Relaxed structures from a DFT study of Al on Si's site near the interface of SiO2 on Si3N4

They can include metastable forms and reference structures, such as a clean host or a free molecule. Learned potentials proposed many of the starting structures, and made any amorphous part.

A periodic cell (AlH22N162O150Si193, charge -1), relaxed in HSE06:
528
Lattice="11.3 11.3 0 -11.3 11.3 0 0.0291 0.0511 25.4063" pbc="T T T"
O 8.426 8.85 -0.002
O -5.007 10.149 0.136
Si -4.431 8.633 0.238
O 6.326 10.171 0.152
N 1.808 6.531 0.348
Si 6.872 8.641 0.254
Si -8.081 9.734 0.307
Si 3.212 9.752 0.314
O -0.811 10.608 0.329
O 10.512 10.593 0.334
O -2.279 5.902 0.355
N -0.591 7.899 0.442
O -2.28 17.198 0.367
N 1.799 17.776 0.355
N -0.573 19.172 0.446
Si -1.663 2.252 0.699
Si -1.661 13.557 0.706
O 4.991 5.964 0.781
N -7.102 8.37 0.809
N 4.214 8.413 0.807
O 5.006 17.222 0.789
O -0.216 2.941 0.95
N 1.671 9.31 0.885
N 1.684 20.568 0.883
Si 1.155 2.01 1.042
O -0.212 14.258 0.953
N -7.52 11.147 1.089
N 3.783 11.169 1.097
Si 1.157 13.335 1.072
Si -5.206 16.126 1.077
Si 6.141 16.1 1.083
Si 3.469 3.832 1.232
N -2.995 3.099 1.301
Si -5.789 10.922 1.283
Si 5.512 10.92 1.292
N -2.993 14.403 1.292
Si 3.488 15.142 1.338
Si -1.273 6.626 1.401
Si -1.288 17.921 1.415
N -5.033 12.349 1.618
N 6.272 12.347 1.638
O -8.749 13.841 1.651
O 2.558 13.857 1.692
N -6.222 14.836 1.727
N 5.096 14.822 1.733
N -4.668 7.971 1.825
N 6.633 7.987 1.843
N -2.034 12.183 1.846
N 9.265 12.172 1.841
Si 1.547 6.148 1.926
Si -0.677 11.135 1.889
Si 10.627 11.136 1.892
N -0.087 5.524 2.005
N -0.09 16.818 2.012
Si 1.529 17.442 1.976
Si -3.527 12.911 2.079
Si 7.781 12.903 2.088
N 0.682 0.885 2.224
N 0.677 12.197 2.226
N 2.724 4.958 2.297
N 2.722 16.275 2.347
N -4.179 5.29 2.429
Si -6.261 8.425 2.37
Si 5.032 8.434 2.366
N -4.195 16.598 2.422
Si 1.309 9.203 2.574
Si 1.308 20.501 2.577
Si -5.791 13.484 2.707
Si 5.526 13.467 2.734
Si -3.253 3.902 2.806
N -6.092 10.063 2.799
N 5.206 10.071 2.813
Si -3.274 15.209 2.791
Si -3.895 6.93 2.946
N -2.145 7.114 2.896
H -1.021 9.064 2.941
N -0.314 9.786 2.865
Si -7.541 11.029 2.881
Si 3.759 11.033 2.886
Si -3.909 18.233 2.948
N -2.149 18.409 2.902
H -1.023 20.355 2.939
N -0.313 21.075 2.86
N 1.478 7.557 3.08
N 1.478 18.851 3.084
Si -0.303 4.627 3.447
N -4.23 13.862 3.408
N 7.083 13.86 3.423
H 3.631 6.892 3.454
N -8.911 10.187 3.514
N 2.385 10.199 3.517
Si -0.322 15.924 3.459
H 3.621 18.203 3.466
N -6.991 12.572 3.625
N 4.309 12.58 3.642
N 0.888 3.43 3.736
N -1.797 3.855 3.74
N -6.893 7.493 3.684
N 4.404 7.497 3.682
N 0.875 14.732 3.748
N -1.815 15.159 3.733
Si 0.715 1.704 3.82
Si 2.402 4.242 3.802
Si 0.708 13.001 3.834
Si 2.379 15.544 3.853
H -1.564 1.88 4.097
H -1.577 13.162 4.087
N -0.827 1.293 4.453
Si -1.638 6.717 4.526
N -0.833 12.595 4.46
Si -1.649 18.017 4.534
N -0.134 5.997 4.648
N -4.474 7.381 4.575
N 6.824 7.379 4.581
N -0.141 17.301 4.649
N 2.422 5.664 4.705
Si 1.351 6.918 4.703
N 2.412 16.971 4.737
Si 1.341 18.222 4.725
N -9.338 12.444 4.903
N 1.957 12.449 4.912
N 3.44 3.526 4.973
N 3.427 14.829 5.001
N -2.859 5.556 5.111
Si 5.239 7.207 5.147
Si -9.407 10.723 5.095
Si 1.893 10.721 5.097
Si -7.773 13.166 5.091
Si 3.523 13.165 5.107
N -2.863 16.855 5.121
Si -6.055 7.207 5.151
H -3.889 13.765 5.193
H 7.425 13.768 5.198
Si -2.273 15.317 5.448
Si -2.26 4.024 5.452
N 0.326 10.416 5.676
N 0.327 21.714 5.673
N -2.036 7.78 5.841
Si -1.016 11.611 5.78
Si 10.285 11.613 5.776
N -2.04 19.079 5.846
Si 3.305 4.983 5.935
Si -3.512 6.849 5.913
Si -3.52 18.148 5.92
N 4.863 5.667 6.014
N -3.243 14.009 5.954
N 8.068 14.016 5.96
Si 3.309 16.291 5.961
N 4.869 16.966 6.017
N 1.865 7.687 6.203
N -8.232 10.142 6.24
N 3.064 10.142 6.245
N 1.858 18.997 6.215
N -2.379 10.682 6.273
N 8.921 10.684 6.271
H -0.443 4.998 6.36
H -5.751 10.668 6.425
H 5.549 10.668 6.429
H -0.449 16.287 6.353
N -6.238 8.273 6.549
N 5.061 8.274 6.548
N -1.122 15.587 6.643
N -1.122 4.306 6.654
N -7.124 12.835 6.678
N 4.175 12.832 6.687
Si -7.945 8.524 6.793
Si 3.352 8.518 6.788
Si -2.007 9.083 6.886
Si -2.011 20.385 6.888
Si -7.025 11.133 6.966
Si 4.274 11.129 6.971
N -0.572 0.848 7.32
N -0.573 12.148 7.323
N 2.284 5.161 7.358
N -4.297 6.555 7.39
Si 0.353 10.637 7.38
N 2.286 16.47 7.375
Si -5.514 16.572 7.422
Si 5.795 16.572 7.425
N -4.303 17.855 7.395
Si 0.352 21.937 7.377
Si -3.834 13.789 7.543
Si 7.471 13.791 7.546
N -5.238 14.843 7.647
N 6.065 14.843 7.649
Si 1.836 6.784 7.727
N -3.608 9.161 7.732
N 7.688 9.163 7.732
Si -3.322 10.894 7.742
Si 7.978 10.896 7.741
Si 1.835 18.092 7.741
Si -4.974 8.134 7.841
Si 6.321 8.135 7.84
N -0.543 9.282 7.948
N -4.505 12.169 7.913
N 6.796 12.172 7.915
N -0.545 20.583 7.949
N -9.671 11.506 8.14
N 1.629 11.507 8.143
Si -6.624 13.845 8.078
Si 4.679 13.846 8.084
Si -1.044 3.795 8.241
Si -1.045 15.09 8.235
N 0.589 3.155 8.274
N 3.167 7.686 8.321
N 0.589 14.455 8.273
N 3.17 18.992 8.325
Si 0.532 1.492 8.408
Si 0.532 12.792 8.411
N -2.37 2.716 8.506
N -2.374 14.014 8.501
Si 1.962 4.063 8.62
Si 1.96 15.362 8.629
N -7.088 10.845 8.695
N 4.213 10.845 8.7
N 4.903 5.54 8.845
N 4.91 16.842 8.845
N 0.59 6.946 8.931
N -8.033 14.384 8.877
N 3.269 14.388 8.881
N 0.589 18.251 8.94
N -2.426 11.16 9.183
N 8.875 11.16 9.182
Si -5.639 11.67 9.228
Si 5.662 11.671 9.23
Si 0.244 8.598 9.29
Si 0.24 19.904 9.294
Si 4.299 7.013 9.432
Si -8.708 10.969 9.427
Si 2.593 10.968 9.43
Si 4.303 18.315 9.434
N -5.678 8.145 9.457
N 5.618 8.146 9.456
N -1.075 4.859 9.587
Si -1.892 12.756 9.573
Si 9.41 12.755 9.574
N -1.075 16.158 9.579
H -6.018 16.284 9.601
H 5.282 16.283 9.602
N -6.206 13.157 9.703
N 5.095 13.157 9.707
N 1.693 9.545 9.86
N 1.691 20.847 9.861
N -0.211 1.262 9.968
N -0.213 12.565 9.969
H -1.914 4.818 10.143
H -1.93 16.147 10.113
N 1.716 4.832 10.154
Si 0.254 5.74 10.194
N 1.71 16.13 10.162
Si 0.249 17.039 10.196
N -4.835 10.65 10.293
N 6.467 10.648 10.293
Si -7.736 13.594 10.409
Si 3.564 13.594 10.412
Si -3.25 11.181 10.671
Si 8.052 11.178 10.67
N -8.892 12.291 10.664
N 2.407 12.292 10.666
Si -5.426 9.137 10.834
Si 5.872 9.136 10.833
N -0.391 8.675 10.883
N -0.393 19.979 10.888
N 3.87 6.489 11.028
H -2.497 7.034 11.037
N -2.858 12.876 10.972
N 8.444 12.873 10.973
N 3.868 17.789 11.027
H -2.497 18.335 11.032
Si 2.932 5.02 11.341
Si 2.93 16.32 11.344
Si 0.653 0.855 11.366
Si 0.651 12.155 11.367
Si 1.176 9.207 11.455
Si 1.176 20.509 11.457
N -7.633 14.771 11.708
N 3.666 14.772 11.709
N -0.125 6.249 11.833
Si -1.322 7.533 11.762
N -0.128 17.55 11.835
Si -1.324 18.834 11.763
O -4.244 8.744 11.912
O 7.054 8.74 11.911
N -6.82 9.164 11.906
N 4.479 9.164 11.906
N -2.592 10.758 12.226
N 8.708 10.755 12.225
Si -7.531 7.632 12.309
Si 3.77 7.632 12.31
N -10.348 10.672 12.268
N 0.949 10.671 12.267
N 2.043 8.013 12.392
N 2.043 19.313 12.392
Si -2.216 12.47 12.483
Si 9.086 12.467 12.483
N -0.509 1.588 12.591
N -0.512 12.889 12.593
O 2.239 5.416 12.77
O 2.238 16.718 12.774
Si 1.16 6.614 12.926
O -5.703 16.029 12.947
O 5.6 16.032 12.938
Si 1.158 17.916 12.927
Si -3.855 9.935 12.993
Si 7.444 9.932 12.991
N -5.205 11.057 13.025
N 6.094 11.056 13.023
N -1.687 8.16 13.314
Si -6.678 10.233 13.306
Si 4.619 10.234 13.303
Si -6.783 14.826 13.257
Si 4.522 14.828 13.253
N -1.694 19.457 13.314
H -1.116 8.973 13.517
O -8.026 11.111 13.507
O 3.27 11.113 13.504
H -1.125 20.271 13.518
O -5.899 13.532 13.59
O 5.407 13.534 13.584
N -6.64 7.05 13.747
N 4.657 7.05 13.75
O -3.262 12.942 13.659
O 8.039 12.939 13.657
Si -9.588 10.742 13.786
Si 1.71 10.74 13.785
Si -5.288 5.959 13.91
O -3.843 6.75 13.883
Si -4.79 12.441 13.946
Si 6.512 12.44 13.943
Si -5.297 17.254 13.923
O -3.848 18.04 13.898
Si 0.115 1.877 14.134
Si 0.115 13.176 14.134
O 1.161 3.095 14.221
O 1.168 14.389 14.213
O 0.844 6.883 14.504
Si -2.885 7.936 14.515
O 0.842 18.187 14.505
Si -2.891 19.233 14.517
O 3.584 3.721 14.614
N -3.725 9.438 14.643
N 7.571 9.436 14.64
O -10.352 11.873 14.609
O 0.943 11.868 14.61
O 3.591 15.019 14.612
O 1.518 9.425 14.67
O 1.518 20.727 14.672
N -6.442 9.542 14.889
N 4.853 9.543 14.886
O -1.059 2.118 15.193
Si -6.776 7.916 15.237
Si 4.521 7.918 15.238
O -1.053 13.429 15.198
O -5.093 5.161 15.318
O -5.118 16.459 15.334
Si 2.232 3.291 15.435
Si 2.238 14.587 15.428
Si 1.534 8.021 15.452
O -4.898 11.827 15.459
O 6.399 11.827 15.455
Si 1.536 19.324 15.452
Si -5.008 10.19 15.625
Si 6.288 10.19 15.619
O 3.053 7.631 15.823
O 3.055 18.93 15.82
O -2.187 7.752 15.956
O -2.184 19.055 15.955
O -5.665 7.394 16.323
O 5.634 7.4 16.325
O -8.89 13.177 16.26
O 2.406 13.174 16.258
O 1.533 4.371 16.475
O 1.542 15.676 16.461
Si -4.964 5.966 16.71
Si -4.974 17.27 16.722
Si -1.063 1.975 16.795
O -0.793 5.798 16.843
Si -1.059 13.28 16.8
O -0.796 17.09 16.832
O 0.825 8.239 16.875
O 0.829 19.54 16.877
Si -1.998 6.791 17.241
O -5.145 9.967 17.235
O 6.15 9.964 17.228
O 8.748 12.84 17.166
O -2.555 12.874 17.172
Si -2 18.087 17.234
O 0.085 0.959 17.278
O -3.476 6.1 17.335
O 0.079 12.248 17.275
O -3.476 17.398 17.326
Si 0.208 4.663 17.415
Si -9.61 12.194 17.389
Si 1.685 12.185 17.384
Si 0.219 15.967 17.4
O -0.727 3.363 17.502
O -9.336 10.571 17.493
O 1.967 10.565 17.497
O -0.697 14.659 17.515
O 5.475 16.417 17.736
O -5.827 16.445 17.773
Si 1.222 9.235 18.108
Si 1.217 20.546 18.103
O -6.627 14.095 18.369
O 4.68 14.09 18.384
Si -5.461 10.772 18.616
Si 5.831 10.762 18.61
Si -3.336 13.104 18.557
Si 7.971 13.076 18.552
O 7.274 14.539 18.593
O -4.043 14.559 18.612
O -1.644 7.514 18.659
O -0.203 9.686 18.735
O -4.458 12 18.699
O 6.829 11.993 18.697
O -9.034 12.861 18.747
O 2.262 12.863 18.739
Si 5.803 15.204 18.737
O -1.64 18.805 18.653
O -0.209 20.984 18.737
O -6.913 11.466 18.761
O 4.379 11.459 18.756
Si -5.522 15.215 18.761
O 0.565 5.068 18.918
O 0.588 16.387 18.9
Si -7.468 12.945 19.145
Si 3.827 12.936 19.138
O 2.087 8.366 19.193
O 2.096 19.693 19.192
Si -1.33 20.137 19.549
Si -1.319 8.843 19.555
O -2.261 12.813 19.715
O 9.042 12.773 19.709
O -2.737 9.574 19.776
O 8.55 9.563 19.765
O -5.258 9.838 19.928
O 6.027 9.818 19.914
O -5.614 15.896 20.209
O 5.74 15.928 20.17
O 3.837 17.867 20.22
O 3.816 6.546 20.275
Si 0.734 4.936 20.523
Si 2.482 7.456 20.506
Si 0.737 16.264 20.502
Si 2.503 18.77 20.483
O 1.863 3.798 20.703
O -7.356 13.412 20.681
O 3.921 13.401 20.679
O 1.845 15.109 20.723
Si 7.356 9.819 20.849
O 1.289 6.42 20.937
Si -3.926 9.837 20.859
O 1.312 17.735 20.92
Si 4.811 5.586 21.147
O -0.693 8.753 21.059
Si 4.842 16.911 21.085
O -0.712 20.036 21.056
Si -2.334 12.291 21.245
Si 8.937 12.275 21.248
O -0.644 4.482 21.299
O -0.644 15.838 21.29
Si 3.112 3.205 21.544
O -3.634 11.321 21.494
O 7.634 11.306 21.481
Si 3.134 14.538 21.513
O 10.199 11.337 21.613
O -1.061 11.366 21.588
O 2.832 8.478 21.716
O 2.864 19.758 21.722
O 3.963 4.508 22.024
O -5.501 6.527 21.98
O 5.819 6.493 21.994
O -4.03 8.698 22.005
O 7.259 8.685 21.993
O -2.336 13.703 22.041
O 8.896 13.696 22.021
O 3.999 15.835 21.959
Si -0.46 9.971 22.141
Si -0.484 21.247 22.146
O 1.112 10.293 22.367
O 1.095 21.552 22.366
Si -1.265 3.487 22.468
Si -1.261 14.851 22.468
O -8.712 13.649 22.776
O 2.657 13.762 22.82
Si -4.479 7.391 22.879
Si 6.81 7.392 22.894
O -0.088 2.51 22.958
Si -9.127 9.209 22.968
Si 2.17 9.225 22.98
O -0.014 13.989 23.005
O -3.206 6.467 23.276
O -3.196 17.786 23.286
O -1.192 9.5 23.496
O -1.178 20.75 23.512
Si 1.332 2.846 23.657
O -1.973 4.292 23.691
O 1.306 4.463 23.711
Si 1.406 14.244 23.689
O -1.977 15.626 23.695
O 1.223 8.203 23.802
O 1.457 15.922 23.754
O 1.272 19.445 23.8
O 3.722 6.685 23.935
O 3.677 17.844 24.014
O -8.091 9.829 24.061
O 3.201 9.864 24.067
Si -2.95 5.345 24.435
Al 2.524 5.489 24.431
N -5.185 7.785 24.39
N 6.143 7.804 24.408
Si -2.973 16.665 24.446
Si 2.542 16.806 24.592
H -1.745 13.12 24.741
H 9.525 13.11 24.74
O 1.437 1.785 24.895
O 1.505 13.198 24.92
O -4.367 4.761 25.023
O -4.378 16.072 25.03
O 3.412 4.154 25.099
Si -6.589 7.166 25.136
Si 4.684 7.197 25.102
Si -1.343 9.284 25.088
Si -1.337 20.575 25.107
O 3.352 15.54 25.196
O -2.867 8.904 25.339
Si 1.079 8.004 25.401
Si 1.078 19.293 25.392
